{"compound": "MgHgZn2S4", "space_group": "P3m1", "system": "(11-20) facet, 3.9 Å film", "method": "PBEsol", "average nearest-neighbor distance [angstrom]": 2.303, "slab thickness d between the centres of the outermost atoms [angstrom]": 2.542, "shortest nearest-neighbor distance [angstrom]": 2.242}
{"compound": "MoRu", "space_group": "P-6m2", "system": "(11-20) facet, 5.5 Å film", "method": "PBE", "average nearest-neighbor distance [angstrom]": 2.591, "slab thickness d between the centres of the outermost atoms [angstrom]": 3.792, "shortest nearest-neighbor distance [angstrom]": 2.585}
{"compound": "ordered In0.5Ga0.5As", "space_group": "Cm", "system": "(010) facet, 4.2 Å film", "method": "PBE", "average nearest-neighbor distance [angstrom]": 2.496, "slab thickness d between the centres of the outermost atoms [angstrom]": 2.873, "shortest nearest-neighbor distance [angstrom]": 2.441}
{"compound": "Al2GaPAs2", "space_group": "Imm2", "system": "(100) facet, 7.9 Å film", "method": "PBEsol", "average nearest-neighbor distance [angstrom]": 2.390, "slab thickness d between the centres of the outermost atoms [angstrom]": 6.492, "shortest nearest-neighbor distance [angstrom]": 2.327}
{"compound": "ZrO2", "space_group": "Pnma", "system": "(010) facet, 5.1 Å film", "method": "PBEsol", "average nearest-neighbor distance [angstrom]": 2.004, "slab thickness d between the centres of the outermost atoms [angstrom]": 4.091, "shortest nearest-neighbor distance [angstrom]": 1.965}
{"compound": "YCo2B2", "space_group": "I4/mmm", "system": "(101) facet, 13.3 Å film", "method": "PBE", "average nearest-neighbor distance [angstrom]": 2.140, "slab thickness d between the centres of the outermost atoms [angstrom]": 11.97, "shortest nearest-neighbor distance [angstrom]": 1.902}
{"compound": "CdZn4Te5", "space_group": "I-4m2", "system": "(100) surface, 4.4 Å film", "method": "PBE", "average nearest-neighbor distance [angstrom]": 2.621, "slab thickness d between the centres of the outermost atoms [angstrom]": 2.837, "shortest nearest-neighbor distance [angstrom]": 2.597}
{"compound": "La2SnS5", "space_group": "Pbam", "system": "(100) surface, 11.9 Å film", "method": "PBE", "average nearest-neighbor distance [angstrom]": 2.689, "slab thickness d between the centres of the outermost atoms [angstrom]": 10.85, "shortest nearest-neighbor distance [angstrom]": 2.494}
{"compound": "HfZrGe2O8", "space_group": "I-4", "method": "PBEsol", "average nearest-neighbor distance [angstrom]": 1.838, "mean interatomic distance between zirconium and its 8 nearest neighbouring atoms [angstrom]": 2.196}
{"compound": "PbSnO2", "space_group": "Pmm2", "system": "nanosheet, 2 layers", "method": "rVV10", "average nearest-neighbor distance [angstrom]": 2.267, "geometric thickness (center to center of the outermost atoms) [angstrom]": 7.566, "avg. interlayer spacing [angstrom]": 5.079}
{"compound": "GeSi4C", "space_group": "P3m1", "system": "(11-20) surface, 7.2 Å film", "method": "PBEsol", "average nearest-neighbor distance [angstrom]": 2.114, "slab thickness d between the centres of the outermost atoms [angstrom]": 6.638, "shortest nearest-neighbor distance [angstrom]": 1.816}
{"compound": "TiPdGe", "space_group": "P-62m", "system": "(10-10) surface, 18.9 Å film", "method": "r²SCAN", "average nearest-neighbor distance [angstrom]": 2.551, "slab thickness d between the centres of the outermost atoms [angstrom]": 17.56, "shortest nearest-neighbor distance [angstrom]": 2.441}
{"compound": "CsCl-type AgCd", "system": "(110) facet, 7.0 Å film", "method": "r²SCAN", "average nearest-neighbor distance [angstrom]": 2.898, "slab thickness d between the centres of the outermost atoms [angstrom]": 5.075, "shortest nearest-neighbor distance [angstrom]": 2.892}
{"compound": "ordered InP0.2As0.8", "space_group": "R3m", "system": "(11-20) facet, 6.4 Å film", "method": "r²SCAN", "average nearest-neighbor distance [angstrom]": 2.604, "slab thickness d between the centres of the outermost atoms [angstrom]": 4.831, "shortest nearest-neighbor distance [angstrom]": 2.516}
{"compound": "L12 AuCu3", "space_group": "Pm-3m", "system": "(111) facet, 6.4 Å film", "method": "PBEsol", "average nearest-neighbor distance [angstrom]": 2.572, "slab thickness d between the centres of the outermost atoms [angstrom]": 4.357, "shortest nearest-neighbor distance [angstrom]": 2.548}
{"compound": "Fe2CoAu", "space_group": "Pmmm", "system": "(110) facet, 4.3 Å film", "method": "PBEsol", "average nearest-neighbor distance [angstrom]": 2.399, "slab thickness d between the centres of the outermost atoms [angstrom]": 2.645, "shortest nearest-neighbor distance [angstrom]": 2.316}
{"compound": "ordered FeS0.5Se0.5", "space_group": "P4mm", "system": "nanosheet, 1 layer", "method": "rev-vdW-DF2", "average nearest-neighbor distance [angstrom]": 2.193, "geometric thickness (center to center of the outermost atoms) [angstrom]": 2.611, "lattice constant a [angstrom]": 3.611}
{"compound": "VPtNi", "space_group": "Imm2", "system": "(010) surface, 11.0 Å film", "method": "PBE", "average nearest-neighbor distance [angstrom]": 2.539, "slab thickness d between the centres of the outermost atoms [angstrom]": 9.176, "shortest nearest-neighbor distance [angstrom]": 2.477}
{"compound": "InGaAlAs3", "space_group": "P3m1", "system": "(11-20) facet, 8.2 Å film", "method": "PBEsol", "average nearest-neighbor distance [angstrom]": 2.475, "slab thickness d between the centres of the outermost atoms [angstrom]": 7.082, "shortest nearest-neighbor distance [angstrom]": 2.437}
{"compound": "SnS", "space_group": "Pnma", "system": "(010) surface, 8.0 Å film", "method": "PBEsol", "average nearest-neighbor distance [angstrom]": 2.557, "slab thickness d between the centres of the outermost atoms [angstrom]": 5.906, "shortest nearest-neighbor distance [angstrom]": 2.512}
{"compound": "VAlBi", "space_group": "P3112", "system": "(0001) surface, 7.2 Å film", "method": "PBE", "average nearest-neighbor distance [angstrom]": 2.724, "slab thickness d between the centres of the outermost atoms [angstrom]": 5.760, "shortest nearest-neighbor distance [angstrom]": 2.646}
{"compound": "ScGaN2", "space_group": "P3m1", "system": "(11-20) surface, 10.1 Å film", "method": "PBEsol", "average nearest-neighbor distance [angstrom]": 1.946, "slab thickness d between the centres of the outermost atoms [angstrom]": 8.633, "shortest nearest-neighbor distance [angstrom]": 1.857}
{"compound": "hcp Ag", "system": "(0001) facet, 4.7 Å film", "method": "PBEsol", "average nearest-neighbor distance [angstrom]": 2.865, "slab thickness d between the centres of the outermost atoms [angstrom]": 2.360, "shortest nearest-neighbor distance [angstrom]": 2.865}
{"compound": "InGaSSe", "space_group": "P3m1", "system": "nanosheet, 2 layers", "method": "PBE+D3(BJ)", "average nearest-neighbor distance [angstrom]": 2.513, "geometric thickness (center to center of the outermost atoms) [angstrom]": 13.07, "avg. interlayer spacing [angstrom]": 8.030}